{"formula": "a-InGaZnO₄ at a low density of 4.75 g/cm³", "case": "In atom (neighbours O at 2.05, 2.10, 2.13, 2.13 and 2.25 Å; nearest metal Ga at 2.86 Å; 2.65 Å from the defect) at interstitial H (charge +1; as a hydroxyl; nearest metals In at 2.5 Å, In at 2.6 Å, In at 2.7 Å, Zn at 2.9 Å and Ga at 3.2 Å)", "xc": "r2SCAN meta-GGA", "remark": "such values missed their lab check, which had only other elements; a learned potential made the glass", "C_Q(¹¹⁵In) [MHz]": 312, "asymmetry parameter η of the electric field gradient tensor": 0.39}